compound, symmetry, system, functional, remark, result
4H-silicon carbide, -, "Au_{Si}, charge-state-specific ground-state geometry", DD-r2SCAN, not checked against measurements, "P_min (q = 0), lowest principal value of the elastic dipole tensor Pij (P > 0 for expansion) 13.0 eV; median of the three elastic dipole tensor eigenvalues for the defect with charge 0 (positive when the crystal tends to expand) 13.0 eV; P1 in the 0 charge state (elastic dipole principal values ordered P1 ≥ P2 ≥ P3, positive for dilatation of the crystal) 13.5 eV"
diamond cubic Si, Fd-3m, "B on Si's site next to interstitial Si, in its lowest form at each charge", DFT-r2SCAN, -, "lowest diagonal component of the elastic dipole tensor in its principal axes, for charge state -1 and a Fermi level at the valence band edge (positive if it swells the crystal) -7.2 eV; middle principal elastic dipole moment at charge -1, Fermi level at VBM (sign convention: positive expands the crystal) -6.4 eV; largest principal value of the elastic dipole tensor in charge state -1 with the Fermi level at the VBM (positive for lattice expansion) 14.8 eV"
ferroelectric orthorhombic hafnia, -, "Si_{Hf}, charge-state-specific ground-state geometry", DD-r2SCAN, the supercell may bias an open shell's anisotropy; not checked against measurements, "lowest diagonal component of the elastic dipole tensor in its principal axes, for charge state +1 and a Fermi level at the valence band edge (positive if it swells the crystal) -12.5 eV; middle principal elastic dipole moment at charge +1, Fermi level at VBM (sign convention: positive expands the crystal) -3.7 eV; largest principal value of the elastic dipole tensor in charge state +1 with the Fermi level at the VBM (positive for lattice expansion) 4.7 eV"
Si2N2O (disilicon dinitride oxide), Cmc21, "Sb_{Si}, charge-state-specific ground-state geometry", DD-r2SCAN, not checked against measurements, "lowest diagonal component of the elastic dipole tensor in its principal axes, for charge state -1 and a Fermi level at the valence band edge (positive if it swells the crystal) 2.2 eV; middle principal elastic dipole moment at charge -1, Fermi level at VBM (sign convention: positive expands the crystal) 14.5 eV; largest principal value of the elastic dipole tensor in charge state -1 with the Fermi level at the VBM (positive for lattice expansion) 28.1 eV"